Compound	Case	Method	Remark	Isotropic ²⁹Si hyperfine coupling a [MHz]	Axial ²⁹Si hyperfine coupling b (A∥ = a + 2b) [MHz]
4H-silicon carbide	substitutional Mg impurity at the Si site complexed with a missing Si atom, 4H polytype, charge +1, spin 3/2, on the quasi-cubic site of Si and the quasi-cubic site of Si, about C1 symmetry, nucleus: Si with 4 C at 1.86 to 1.88 Å, 1.86 Å from the atom with the most spin	DD-PBE0 on HSE06 geometries	a state with opposed spins is lower; the ground state is unsure; the isotropic part lacks core polarization	9.45	0.44